{"formula": "In2LiRu", "sg": "Fm-3m", "case": "r2SCAN structure", "xc": "r²SCAN + spin-orbit coupling", "product ρλ of resistivity and mean free path (constant mean free path) [×10⁻¹⁶ Ω m²]": 10.0}